{"compound": "Pb3V2O8", "space_group": "P21/c", "system": "(100) surface", "method": "band alignment (HSE06, as a correction to r2SCAN)", "CBO with respect to cubic SiC (HSE06) [eV]": 2.36, "hole barrier height Φh from cubic-phase SiC (HSE06) [eV]": -0.32, "HSE06 limiting barrier height for carriers from cubic SiC at the most stable facet [eV]": -0.32}
{"compound": "γ-calcium orthosilicate", "space_group": "Pnma, No. 62", "system": "(100) face", "method": "band alignment (HSE06, as a correction to r2SCAN)", "CBO with respect to cubic SiC (HSE06) [eV]": 4.76, "hole barrier height Φh from cubic-phase SiC (HSE06) [eV]": -1.06, "HSE06 limiting barrier height for carriers from cubic SiC at the most stable facet [eV]": -1.06}